Computed values

We ran PBEsol+SOC on SrMn2Sb2 (P-3m1) (remark: not the ground state) and found that its electronic density of states near the Fermi level (within about 0.2 eV) is 1.205 states/eV per atom, its largest on-site spin moment is 3.203 Bohr magnetons and its maximum absolute local orbital moment is 0.041 Bohr magnetons.
When Ru2Al3 (I4/mmm, No. 139) is calculated with optB88-vdW, the electronic density of states near the Fermi level (within about 0.2 eV) is 0.264 states/eV per atom.
We ran r2SCAN+rVV10 on Ti2NiAl3 (R-3m, No. 166) and found that its electronic density of states near the Fermi level (within about 0.2 eV) is 0.898 states/eV per atom.
We ran DFT-PBEsol on MnFe2CuN (P4/mmm, No. 123) and found that its electronic density of states near the Fermi level (within about 0.2 eV) is 1.049 states/eV per atom, its spin polarisation in the vicinity of the Fermi level is -44.79 %, its G_Hill is 84.11 GPa, its Hill-averaged Young's modulus is 224.0 GPa, its elastic modulus C11 is 333.2 GPa and its elastic modulus C12 is 167.7 GPa.
When LaAuGa6 (P4/mmm, No. 123) (at 15 GPa) is calculated with DFT-PBEsol, the electronic density of states near the Fermi level (within about 0.2 eV) is 0.246 states/eV per atom.
We ran DFT-PBEsol on Sc3Au2Pt (P4/mmm, No. 123) and found that its electronic density of states near the Fermi level (within about 0.2 eV) is 0.722 states/eV per atom, its G_Hill is 36.21 GPa, its Hill-averaged Young's modulus is 99.26 GPa, its elastic modulus C11 is 153.8 GPa, its elastic modulus C12 is 121.6 GPa and its elastic modulus C13 is 109.6 GPa.
When ordered NbW0.5Mo0.5 (Fm-3m, No. 225) is calculated with optB86b-vdW, the electronic density of states near the Fermi level (within about 0.2 eV) is 0.587 states/eV per atom and the mean Fermi velocity ⟨vF⟩ is 8.146 10⁵ m/s.
We ran DFT-r2SCAN on NbMo (Cmmm, No. 65) and found that its electronic density of states near the Fermi level (within about 0.2 eV) is 0.610 states/eV per atom, its mean Fermi velocity ⟨vF⟩ is 7.709 10⁵ m/s, its G_Hill is 71.03 GPa, its Hill-averaged Young's modulus is 192.8 GPa, its Poisson's ratio from the Hill-averaged bulk and shear moduli is 0.357 and its longitudinal wave velocity of the polycrystalline aggregate is 5.832 km s⁻¹.
We ran HSE06+D3(BJ) on 2H-TaS2 (P63/mmc) (+1.5% biaxial strain in the (0001) plane) and found that its electronic density of states near the Fermi level (within about 0.2 eV) is 0.635 states/eV per atom, its energy relative to the unstrained structure is 7.288 meV per atom and its direction-averaged in-plane stress σip (positive for tension) is 4.321 GPa.
When Au4CuGa (Cmmm, No. 65) is calculated with SCAN, the electronic density of states near the Fermi level (within about 0.2 eV) is 0.315 states/eV per atom.
We ran DFT-r2SCAN on Nd2PtPdP2 (P-6m2, No. 187) (on the lattice of La2PtPdP2) and found that its electronic density of states near the Fermi level (within about 0.2 eV) is 1.684 states/eV per atom, its spin polarisation in the vicinity of the Fermi level is 88.37 % and its largest on-site spin moment is 3.009 Bohr magnetons.
We ran DFT-PBEsol on B2 CoAl (Pm-3m) (+3% shear strain between [001] and [110]) and found that its electronic density of states near the Fermi level (within about 0.2 eV) is 0.480 states/eV per atom, its mean Fermi velocity ⟨vF⟩ is 3.060 10⁵ m/s, its energy relative to the unstrained structure is 4.891 meV per atom and its shearing stress (τ) is 4.647 GPa.
When Ta5Ge (Cmmm, No. 65) (on the lattice of Ta5Sn) is calculated with r2SCAN+SOC, the electronic density of states near the Fermi level (within about 0.2 eV) is 0.665 states/eV per atom.
We ran DFT-r2SCAN on Sr2Mg2PdPtSi4 (C222, No. 21) (+0.75% biaxial strain in the (100) plane) and found that its electronic density of states near the Fermi level (within about 0.2 eV) is 0.306 states/eV per atom, its energy relative to the unstrained structure is 1.122 meV per atom and its direction-averaged in-plane stress σip (positive for tension) is 1.288 GPa.
We ran optB88-vdW on ZrScAg8 (P4/m) and found that its electronic density of states near the Fermi level (within about 0.2 eV) is 0.262 states/eV per atom.
When L1₂-ordered Pt3Ag (+2% uniaxial strain along [110], other dimensions held) is calculated with WC+SOC, the electronic density of states near the Fermi level (within about 0.2 eV) is 1.018 states/eV per atom and the mean Fermi velocity ⟨vF⟩ is 3.498 10⁵ m/s.
We ran DFT-PBEsol on Zn2PtAg (P4/mmm, No. 123) and found that its electronic density of states near the Fermi level (within about 0.2 eV) is 0.218 states/eV per atom, its G_Hill is 50.08 GPa, its Hill-averaged Young's modulus is 134.6 GPa, its elastic modulus C11 is 250.0 GPa, its elastic modulus C12 is 79.27 GPa and its elastic modulus C13 is 121.7 GPa.
Measurements on CoPt (CuAuI type, P4/mmm) find an ordered moment of 1.6 μB (for Co, atomically ordered). When CoPt (P4/nmm) is calculated with DFT (LDA), the electronic density of states near the Fermi level (within about 0.2 eV) is 1.069 states/eV per atom, the mean Fermi velocity ⟨vF⟩ is 3.681 10⁵ m/s, the spin polarisation in the vicinity of the Fermi level is -27.50 % and the largest on-site spin moment is 1.689 Bohr magnetons.
We ran BEEF-vdW on Hf2WPd (P4/mmm, No. 123) (+1.5% uniaxial strain along [110]) and found that its electronic density of states near the Fermi level (within about 0.2 eV) is 0.704 states/eV per atom, its mean Fermi velocity ⟨vF⟩ is 4.255 10⁵ m/s, its energy relative to the unstrained structure is 2.425 meV per atom and its uniaxial stress σ (positive in tension) is 2.767 GPa.
When Ti3RhCo2 (P4/mmm, No. 123) is calculated with DFT (LDA), the electronic density of states near the Fermi level (within about 0.2 eV) is 1.221 states/eV per atom and the largest on-site spin moment is 0.000 Bohr magnetons.
We ran r2SCAN+SOC on YTaC2 (R-3m, No. 166) and found that its electronic density of states near the Fermi level (within about 0.2 eV) is 0.146 states/eV per atom.
When Y2AgGe (Amm2, No. 38) is calculated with DFT-PBEsol, the electronic density of states near the Fermi level (within about 0.2 eV) is 0.753 states/eV per atom, the mean Fermi velocity ⟨vF⟩ is 2.667 10⁵ m/s, the G_Hill is 40.98 GPa, the Hill-averaged Young's modulus is 104.6 GPa, the direction-averaged ωp is 2.518 eV and the (ρλ)_avg over directions is 26.59 10⁻¹⁶ Ω m².
We ran DFT-PBEsol on Ge2SiC (P-4m2) (+0.75% uniaxial strain along [110]) and found that its electronic density of states near the Fermi level (within about 0.2 eV) is 0.067 states/eV per atom, its energy relative to the unstrained structure is 0.397 meV per atom and its uniaxial stress σ (positive in tension) is 1.102 GPa.
We ran LDA (VWN) on TaGe2 (I4/mmm) (on the lattice of MoGe2) and found that its electronic density of states near the Fermi level (within about 0.2 eV) is 0.265 states/eV per atom and its mean Fermi velocity ⟨vF⟩ is 8.017 10⁵ m/s.